{"compound": "zinc-blende Sn₀.₅Ge₀.₅", "method": "GGA-PBE", "Voigt–Reuss–Hill shear modulus [GPa]": 29.36, "E_VRH [GPa]": 72.13, "elastic stiffness constant C11 [GPa]": 73.25, "elastic stiffness constant C12 [GPa]": 29.80, "elastic stiffness constant C44 [GPa]": 35.92}
{"compound": "Ge5Si", "space_group": "Imm2", "system": "+0.75% biaxial strain in the (001) plane", "method": "optB86b-vdW", "theoretical band gap Eg [eV]": 0.0}